Crystal & Space group & System & Method & Remark & Result \\
\hline
In2O3 (Ia-3) with Bi on 1.56% of the In sites (4.8×10²⁰ cm⁻³) & - & periodic array of neutral dopants, site beside 6 O, at the undoped r2SCAN lattice, site symmetry -3, no spin-orbit coupling & LAK on r²SCAN geometries & not checked against measurements; another form is close in energy, and other methods may prefer it & EV(doped) − EV(undoped) with the host cores aligned -0.013 eV; unfolded weight at the valence band edge Ev 99 %; VBM weight on Bi 0.1 % \\
germanium & - & (S(Ge) + O(i)) complex, at the measured lattice, charge +2, Cs symmetry, local vibrational mode: the 3rd highest of 3 & DFT (r2SCAN) & - & proportion of the vibrational mode's kinetic energy localised on the sulfur of the defect 0.67; squared amplitude of the normalized mass-weighted eigenvector on a Ge atom 2.39 Å from the defect S 0.09; fraction of the mode's kinetic energy on a Ge atom 2.57 Å from the defect's S atom (larger fraction of 2 such atoms) 0.03; fraction of the mode's kinetic energy on a Ge atom 2.57 Å from the defect's S atom (smaller fraction of 2 such atoms) 0.03; squared amplitude of the normalized mass-weighted eigenvector on a Ge atom 1.80 Å from the defect O 0.03; angle between ⟨110⟩ and the displacement of the defect S atom 9 deg \\
encounter complex of Ni(CO)3 and H2S en route to the oxidative-addition product NiH(SH)(CO)3 in the gas phase & - & S = 0 & ωB97M-V//ωB97X-D3(BJ) & not checked against measurements & ΔH(298 K) relative to separated reactants -39.9 kJ mol⁻¹ \\
aqueous [Ba(H3SiO4)(H2O)8]⁺ & - & capped square antiprismatic, singlet, ligand bound by 1 OH, protonated at O ×2 and coordinated O; ligand, in any protonation state: silicate & ωB97M-V/SMD//B3LYP-D4 with no outer waters & - & HOMO energy level (E_HOMO) -10.348 eV; E(LUMO) (may correspond to a diffuse state) 0.244 eV; continuum-model energy of solvation -381.2 kJ mol⁻¹; electric dipole moment with respect to the center of mass 20.45 D \\
hexagonal lanthanum oxide & - & (Hf(La) + N(O)) complex, charge +1, spin 1/2, on the O site with 6 La at a mean 2.73 Å, about C1 symmetry, nucleus: La with 7 O at 2.35 to 2.85 Å, 4.83 Å from the atom with the most spin & r²SCAN on HSE06 geometries & this charge is never the stable one; the isotropic part lacks core polarization & A_iso(¹³⁹La) 12.0 MHz; lanthanum-139 axial hyperfine parameter b (with A∥ = a + 2b) 1.81 MHz \\
clean InAs(001) with the β2(2×4) reconstruction & - & reaction PH3(g) → PH2* + H* (dissociative adsorption) at the two atoms of one dimer (bare As and bare As), at a top dimer, A_cell = 2.96 nm² & r²SCAN+rVV10 & this method missed its lab check on barriers & activation energy from the adsorbed state 1.47 eV; TS energy vs. separated reactants 0.81 eV; backward barrier from an intermediate 1.40 eV \\
MgZnO2 & Pmc21 & Na on Zn's site, an ordered alloy, with the pure elements as reservoirs & rev-vdW-DF2 with HSE06 band edges & not checked against measurements & ΔHf (EF = E_VBM + Eg/2) 1.61 eV; favored charge state for the Fermi level at the gap center -1 e \\
loss of one H atom from adsorbed CH2NH to the surface, forming CHNH* and H*, on Al-terminated NiAl(100) & - & - & rev-vdW-DF2 & this method missed its lab check & activation barrier relative to the adsorbed reactant 0.78 eV; transition-state level on the energy profile, with the gas-phase reactant as zero -2.06 eV \\
[WCl2(OH)2(H2O)2](aq) & - & octahedral, spin multiplicity 3 & ωB97M-V/SMD//B3LYP-D4 with no outer waters & - & IAO partial charge of W 1.56 e; average Cl ligand charge (IAO) -0.58 e; ⟨q_IAO⟩ of the H₂O ligands 0.20 e; average IAO charge per hydroxide ligand -0.40 e; q_IAO(most positive H) 0.447 e; unpaired spin population on the W atom 1.84 \\
indium & I4/mmm & body-centred tetragonal structure, in shear on (011) along [1-11], other stresses relaxed & RPBE & not checked against measurements; in r2SCAN the structure is unstable, or nearly so, even before it's strained; so low a stress is rough, and there may be a later peak; the functionals may not fail in the same way; earlier instabilities weren't tested & engineering shear strain at peak shear stress 19.8 % \\
hexagonal boron nitride & - & (C(B) + Mg(B)) complex, at the measured lattice, charge -1, spin 1/2, about C1 symmetry, nucleus: B with 3 N at 1.43 to 1.44 Å, 2.47 Å from the atom with the most spin & PBEsol on HSE06 geometries & this charge is never the stable one & isotropic ¹¹B hyperfine coupling constant 0.70 MHz; b(¹¹B) (A∥ = a + 2b) 1.10 MHz; boron-11 quadrupole coupling constant (QCC) 3.30 MHz; ∫(ρ↑ − ρ↓) dV over the atom's Voronoi cell 0.020 electrons \\
arsenic-doped silicon cluster model SiF3–AsH2 undergoing Si–As bond cleavage by OH⁻ (aq) & - & microsolvated by 3 extra waters, 1 mol/L etchant, associative route & r²SCAN-D4/SMD//B3LYP-D4 & this method missed its lab check; the change with temperature is unreliable & log10(k_Eyring/s⁻¹) per bond at 80 °C with 1 mol/L etchant 5.6 \\
ordered Hf0.5Zr0.5O2 & Pc & (Y(Hf) + V(O)) complex, polar orthorhombic phase, Hf and Zr in alternate (001) planes, charge 0, spin 1/2, on the O site with 2 Hf and 1 Zr at a mean 2.11 Å, about C1 symmetry, nucleus: Zr with 6 O at 2.03 to 2.22 Å, with the most spin & r²SCAN on HSE06 geometries & the isotropic part lacks core polarization; in a test radical the isotropic part was over 25% off the all-electron value & ⁹¹Zr dipolar hyperfine term T (A∥ = a_iso + 2T) -12.3 MHz \\
α-cristobalite SiO2(101) with 4.9 single silanols per nm² & - & N atom (in C12H31GaN3; bonded to 2 C and Ga; accepting an H bond from O) of reacted Ga(NEt2)3 (turned into C12H31GaN3 (with H from the slab, on O)), coverage 0.61 per nm² & r²SCAN on r²SCAN+rVV10 geometries & other products may be lower & ground-state q_Bader(N) -1.24 e; Bader charge on core-ionised N, counting the hole's positive charge -1.18 e; number of electrons gained by the adsorbate on core-hole formation from Bader analysis, which overestimates the charge transfer 0.15 \\
gallium arsenide & - & (Mg(Ga) + Li(i)) complex, minimum-energy configuration at every charge state & DD-r²SCAN & - & relaxation volume ΔV_rel of the 0 charge state 14.7 Å^3; biaxial strain coefficient of the defect formation energy ((001) plane, tensile positive), lowest value over all orientations, charge state 0 -83 meV/%; largest (most positive or least negative) strain derivative of the formation energy among defect orientations, (001) biaxial tension, q = 0 -70 meV/%; lowest slope of formation energy vs. tensile strain among defect orientations, uniaxial stress along [110], charge 0 -41 meV/%; highest slope of formation energy vs. tensile strain among defect orientations, uniaxial stress along [110], charge 0 -27 meV/% \\
3-atom silver cluster on oxygen-covered W(110) (1/2 monolayer, three-fold hollows, 2×1) & - & before reaction with the surface & RPBE & the same calculation in r2SCAN+rVV10 missed its lab check & total energy difference, heaped or upright configuration minus flat-lying configuration 0.27 eV \\
InAlP2 & P-4m2 & Pd on In's site, with the pure elements as reservoirs & r²SCAN with HSE06 band edges & not checked against measurements & ΔHf (EF = E_VBM + Eg/2) 1.83 eV; favored charge state for the Fermi level at the gap center -1 e \\
aminated m-HfO2(001) surface with bridging NH2 and bridging OH coverages of 3.8 and 3.8 nm⁻², respectively & - & F atom (bonded to Hf of the surface; accepting an H bond from N; one of 2 alike) of reacted ClF3 (split into ClF (with no bond to the surface) and 2 × F (on Hf)), adsorbate coverage of 0.95 per nm² & HSE06 ΔSCF on r²SCAN+rVV10 geometries & not checked against measurements; the surface is metastable, as it has a lower form; other products may be lower & core-level F 1s binding-energy shift relative to F bonded to Cl in gaseous ClF3, a mean over 3 such atoms -5.17 eV \\
interstitial H in amorphous In-Ge-O with an In/Ge atomic ratio of 5/1 & - & site mean & HSE06 + transition-state theory with r²SCAN prefactors & a learned potential made the glass; not checked against measurements; only 5 of 18 sites gave a value; in r2SCAN it would probably ionise first at some sites & base-10 logarithm of the transition-state-theory rate (per second) for metal-bound H to hydroxyl conversion over the lowest barrier, q = -1, 100 °C 4.9; base-10 logarithm of the transition-state-theory rate (per second) for metal-bound H to hydroxyl conversion over the lowest barrier, q = -1, 250 °C 7.1; base-10 logarithm of the transition-state-theory rate (per second) for metal-bound H to hydroxyl conversion over the lowest barrier, q = -1, 400 °C 8.3 \\
zinc oxide & - & (V(O) + V(Zn)) complex, total magnetization (μB): 1 for q = +1, 0 for q = 0 & HISS + one-dimensional multiphonon theory with HSE06 coupling & other routes probably dominate; such values missed their lab check badly, and real capture can be far faster & electron capture cross section by direct multiphonon emission at room temperature for the defect in charge state +1 1.1e-20 cm² \\
amorphous In-Ga-Zn oxide (In:Ga:Zn = 2:3:1) & - & O atom (bonded to 2 In, 1 Ga and 1 Zn; 2.77 Å from the defect) at an O vacancy (charge 0; the missing O was bonded to 2 In, 1 Ga and 1 Zn; nearest metals In at 1.9 Å, Ga at 2.2 Å, Zn at 2.4 Å, In at 2.8 Å and Ga at 3.5 Å) & LAK on r²SCAN geometries & such values missed their lab check; a learned potential made the glass & C_Q(¹⁷O) 3.00 MHz \\
interstitial H near the SiO2/Si(001) interface & - & z = 0.6 Å into a-SiO2 (z = 0 at interface 1), nearest bonded atoms 2 Si at q = +1 and 1 Si at q = -1 & hybrid DFT (HSE06) & one site in one model; its rebonding leaves an atom further out short of a bond; this method missed its lab check & Fermi contact coupling of 29Si at the atom carrying the most spin, charge state 0 -257.4 MHz \\
β-silicon nitride & P63/m & (Hf(Si) + O(i)) complex, total spin moment of 1 μB in the -1 charge state and 0 μB in the -2 charge state, with a metastable structure in the -1 charge state & hybrid DFT (HSE06) & one charge is never the lowest (negative U) & configuration coordinate displacement ΔQ for the -1/-2 transition 1.48 amu^½ Å; largest atomic displacement between the -1 and -2 charge states 0.12 Å \\
alpha-alumina & R-3c & (C(O) + H(i)) complex, total magnetization (μB): 1 for q = 0, 0 for q = -1 & hybrid DFT (HSE06) & such energies were too low in their lab check & vertical emission energy for recombination of a conduction band electron with the defect in charge state 0 2.85 eV; vertical photoionization energy for electron emission from charge state -1 5.98 eV; vertical optical emission energy, defect to valence band, charge -1 before capture 2.14 eV; vertical absorption energy for exciting a valence band electron to the defect at charge 0 5.26 eV \\
Al(CH3CH(CH2)CH3)Cl2(ads) → AlCl2(ads) + CH3CH(CH2)CH3(ads) on D0₂₃ ZrAl3(110) (Al-terminated) & - & - & harmonic transition-state theory on rev-vdW-DF2 & this method missed its lab check on barriers & log10(k1/s⁻¹), forward step, T = 200 °C 7.8; log10(k1/s⁻¹), forward step, T = 300 °C 8.6; log10(k1/s⁻¹), forward step, T = 400 °C 9.1; log10 of the reverse rate constant in s⁻¹ at 300 °C, per site at unit coverages 10.4; log10 γ at 300 °C, γ = reaction probability per gas-surface collision 0.0 \\
Ru substituting for Co at the coincidence interface of Si-terminated CoSi2(111) with Ru(0001) & - & Γ = 1/0.86 atoms/nm², 7:13 interface supercell, twisted by 5.2°, Ru lattice strained 2% and 2% & DFT (r2SCAN) & not checked against measurements; an idealized interface, with no sites tried inside the Ru & E_seg at the most stable segregation site, relative to a substitutional site in bulk CoSi2 (negative if bound) -1.37 eV \\
CH3CHCH2* → CH2CHCH2* + H* on the Ni-terminated δ-Ni2Si(100) surface (b < a < c setting) with 13.4 Si/nm² preadsorbed & - & supercell area of 1.05 nm² & r²SCAN+rVV10//rev-vdW-DF2 & the same calculation in rev-vdW-DF2 missed its lab check on clean surfaces' barriers; the surface itself rearranges; the barrier may be too high, as the path starts above the reactants' lowest state & activation barrier relative to the adsorbed reactant 1.43 eV; reverse activation energy relative to the separately adsorbed products 1.81 eV \\
aluminum vacancy near the Al2O3/Al0.25Ga0.75N(0001) interface & - & Al0.25Ga0.75N side of interface 1, the Ga-face (0001) of Al0.25Ga0.75N facing Al2O3, 0.8 Å in, 3 N and 1 O neighbours & hybrid DFT (HSE06) & one site in one model; a metastable level; includes a wider rearrangement of the stack; not converged with the cell's size; a broken-symmetry spin state; this method missed its lab check; includes rebonding & configuration coordinate displacement ΔQ for the +1/0 transition 18.7 amu^½ Å \\
product complex for the gas-phase protonolysis reaction AlHF2 + H2 → AlH2F + HF & - & S = 0 & PBE0-D3(BJ)//ωB97X-D3(BJ) & not checked against measurements & ΔH(298 K) relative to separated reactants 117.1 kJ mol⁻¹ \\
(001)-oriented monoclinic ZrO2 after surface hydroxylation (7.5 × 10¹⁴ OH/cm² in bridging sites) & - & surface Zr atom (bonded to 6 O, and to O of the adsorbate; 1.1 Å below the adsorbate-free surface's top heavy atom) beside the adsorbed product of the step O-H* + Ti(OiPr)4 → O-Ti(OiPr)3* + iPrOH, adsorbate coverage of 0.93 per nm² & r²SCAN on r²SCAN+rVV10 geometries & the product may have lower forms & ground-state q_Bader(Zr) 2.66 e; Bader charge on core-ionised Zr, counting the hole's positive charge 2.72 e \\
subsurface interstitial B under the Si-terminated hexagonal MoSi2(10-11) surface & - & 1.4 B atoms/nm², most stable site up to 2.15 Å deep & rev-vdW-DF2 & this method missed its lab check on pure metals & energy of absorption per B atom from BH3 gas with release of 3/2 H2 gas (negative if exothermic) -0.45 eV; energy relative to the B adatom 0.43 eV \\
hydroxylated (010) face of beta-Ga2O3 bearing 5.8 terminal and 5.8 bridging OH groups per square nanometer & - & surface O atom (bonded to 2 Ga, and to Ga of the adsorbate; 1.8 Å below the adsorbate-free surface's top heavy atom) beside the adsorbed product of the step O-GaEt2* + H2O → O-GaEt(OH)* + C2H6 (earlier: GaEt3 binds at O-H and loses Et as C2H6), adsorbate coverage of 0.73 per nm² & r²SCAN+rVV10 & the product may have lower forms & shortest O–Ga bond length 1.85 Å; d_max(O–Ga) 1.93 Å; r(O_surf–Ga_ads) 1.85 Å \\